DFT results

According to PET-MAD-S 1.6 (machine-learned potential), monoclinic Na2NiZnO4 (P2/m) (+1.2% uniaxial strain along [100]) has an E(ε) − E(0) of 0.833 meV per atom and an applied uniaxial stress (σ > 0 for tension) of 2.190 GPa.

At the PBEsol level, InAlPAs (R3m) (+2% biaxial strain in the (0001) plane) shows an E(ε) − E(0) of 8.376 meV per atom and an average in-plane normal stress (+ tensile, − compressive) of 2.781 GPa.

At the r2SCAN level, tetragonal GaAl2N3 (I4/mmm) (-1.6% biaxial strain in the (001) plane) shows an E(ε) − E(0) of 6.925 meV per atom and an average in-plane normal stress (+ tensile, − compressive) of -8.169 GPa.

According to SCAN+rVV10, rhombohedral CoIr3Sb4Te4 (R3) (-1.2% biaxial strain in the (0001) plane) has an E(ε) − E(0) of 5.367 meV per atom and an average in-plane normal stress (+ tensile, − compressive) of -3.444 GPa.

According to PET-MAD-S 1.6 (machine-learned potential), B1 TaC (+1.5% uniaxial strain along [111]) has an E(ε) − E(0) of 1.742 meV per atom and an applied uniaxial stress (σ > 0 for tension) of 3.520 GPa.

At the r2SCAN level, rhombohedral YAlO3 (R-3c) (+2.4% biaxial strain in the (0001) plane) shows an E(ε) − E(0) of 17.64 meV per atom and an average in-plane normal stress (+ tensile, − compressive) of 11.61 GPa.

According to PBEsol+D3, tetragonal ordered AlP0.5As0.5 (P-4m2) (-3% biaxial strain in the (110) plane, other dimensions held) has an E(ε) − E(0) of 23.53 meV per atom and an average in-plane normal stress (+ tensile, − compressive) of -6.201 GPa.

At the PBEsol level, hexagonal CaBi (P63/mmc) (+1.6% biaxial strain in the (0001) plane, other dimensions held) (remark: doubtful) shows an E(ε) − E(0) of 4.517 meV per atom.